[rev-vdW-DF2] CsNa2BN2 (I4/mmm): elastic Debye temperature θD = 321.9 K